Computed values

With DFT (PBEsol), we obtain for TiVCo4Sn2 (space group P4/nmm) (2 + 2 superlattice) (remark: doubtful) a DOS near E$_{F}$ (about ±0.4 eV) of 0.721 states/eV per atom and a spin polarisation of the electronic states near the Fermi level of 25.30 %.

Calculations on HfTiCN (space group P3m1) with DFT (r2SCAN) yield a DOS near E$_{F}$ (about ±0.4 eV) of 0.334 states/eV per atom.

With DFT (LDA), we obtain for AgCuNiSn (space group Pm) ((2,2) superlattice) a DOS near E$_{F}$ (about ±0.4 eV) of 0.441 states/eV per atom.

Calculations on Re$_{3}$Ir (space group I4/mmm) with DFT (PBEsol) yield a DOS near E$_{F}$ (about ±0.4 eV) of 0.762 states/eV per atom.

Calculations on TaSiC$_{2}$ (space group P6$_{3}$mc) with DFT (PBEsol) yield a DOS near E$_{F}$ (about ±0.4 eV) of 0.339 states/eV per atom and a highest Γ-point phonon frequency of the simulation cell of 729.5 cm^-1.

Calculations on CoNiSi$_{2}$Ge$_{2}$ (space group P4mm) ((1,1) superlattice) with DFT (PBE) yield a DOS near E$_{F}$ (about ±0.4 eV) of 0.235 states/eV per atom.

With rSCAN, we obtain for Al$_{6}$SnAu (space group P4/mmm) ((1,1) superlattice) (remark: doubtful: the k-mesh, or the interpolation on it, may be too coarse) a DOS near E$_{F}$ (about ±0.4 eV) of 0.408 states/eV per atom.

With DFT (r2SCAN), we obtain for TaWCN (space group Pmm2) a DOS near E$_{F}$ (about ±0.4 eV) of 0.097 states/eV per atom.

Calculations on Sc$_{2}$V$_{2}$AlGaAs$_{2}$ (space group P2$_{1}$) ((2,2) superlattice) with DFT (PBEsol) yield a DOS near E$_{F}$ (about ±0.4 eV) of 0.652 states/eV per atom.

Calculations on bcc iron with WC yield a DOS near E$_{F}$ (about ±0.4 eV) of 0.908 states/eV per atom, a spin polarisation of the electronic states near the Fermi level of 36.26 % and a maximum local spin moment of 2.188 μ_B. Measurements on it find an ordered moment of 2.18 μB (for Fe, spin moment, 3d plus 4s, neutron diffraction).

Calculations on VMoN$_{2}$ (space group P$\bar{6}$m2) with revTPSS yield a DOS near E$_{F}$ (about ±0.4 eV) of 0.429 states/eV per atom.

Calculations on FeWSi2 (space group Amm2) with DFT (PBE) yield a DOS near E$_{F}$ (about ±0.4 eV) of 0.610 states/eV per atom, a spin polarisation of the electronic states near the Fermi level of -10.89 % and a maximum local spin moment of 1.106 μ_B.